DFT results

Task: estimate the r2SCAN result for Y<sub>6</sub>Pb<sub>3</sub>O<sub>2</sub> [I4/mmm, tetragonal].
Answer: average volume per atom 25 A^3/atom

Task: estimate the PBEsol result for BaPdO<sub>3</sub> [P6<sub>3</sub>mc, hexagonal] (+2.4% uniaxial strain along [11-20]) (remark: without LO-TO splitting).
Answer: highest optical phonon frequency at Γ 599 cm⁻¹

Task: estimate the PET-OMat-S (machine-learned potential) result for RbCsMgCl4 [I4mm].
Answer: average volume per atom 31 A^3/atom

Task: estimate the B3PW91 result for tetragonal CaCl<sub>2</sub> (remark: doubtful: it includes the strain energy of another functional's geometry).
Answer: energy per atom referenced to the Pnnm structure -1.81 meV/atom

Task: estimate the DD-r2SCANH result for ordered Zn<sub>2</sub>AsI<sub>0.5</sub>Br<sub>0.5</sub> [I-4, tetragonal] (+0.8% biaxial strain in the (100) plane).
Answer: calculated E<sub>g</sub>^dir 2.540 eV

Task: estimate the rVV10 result for VZnSe<sub>2</sub> [P-4m2, tetragonal] (on the lattice of VMnSe2).
Answer: average DOS within approximately ±0.4 eV of the Fermi level 0.824 states/eV per atom, max. Γ phonon freq. (computed cell) 310.9 cm⁻¹ and maximum spin magnetic moment on a single atom 1.716 μB

Q: What does HSE06 give for Pt<sub>2</sub>NiAl [P4/mmm, tetragonal] (remark: without LO-TO splitting)?
A: The highest optical phonon frequency at Γ is 277 cm⁻¹.

Q: What does r2SCAN give for ordered YSc<sub>0.5</sub>In<sub>0.5</sub>N<sub>2</sub> [Cmmm, orthorhombic] (at 7.5 GPa)?
A: The largest Y–ligand distance in the first coordination shell is 2.351 Å and the relative change in volume ΔV/V<sub>0</sub> is -3.807 %.

Task: estimate the HSE06 result for Ga2Sc3N5 [R3m].
Answer: calculated bandgap 3.3 eV

Q: What does PET-MAD-S 1.6 (machine-learned potential) give for Ca2PtSe [P4/mmm]?
A: The elastic modulus C<sub>44</sub> is 16.30 GPa, the isotropic Poisson ratio (VRH) is 0.274, the speed of sound (longitudinal, polycrystalline) is 3.806 km/s, the transverse acoustic velocity v<sub>T</sub> in polycrystalline form is 2.124 km/s and the elastic-constant Debye temperature T<sub>D</sub> is 239.7 K.

Task: estimate the HISS+SOC result for Pb<sub>3</sub>Sn<sub>3</sub>S<sub>2</sub>Se<sub>4</sub> [P-3m1, trigonal] (+2.25% uniaxial strain along [1-100], other dimensions held).
Answer: calculated bandgap 0.0 eV

Q: What does TM give for SnSTe [F-43m, cubic]?
A: The calculated bandgap is 0.0 eV.